Simulation summary

Task: estimate the hybrid DFT (HSE06) result for the RbPS3(110) surface [Immm] (film thickness 10.7 Å).
Answer: calculated band-gap energy 3.10 eV

Q: What does HISS give for the Ca3Ir2Zn3(001) surface [Cmcm] (film thickness 22.2 Å)?
A: The calculated band-gap energy is 0.00 eV.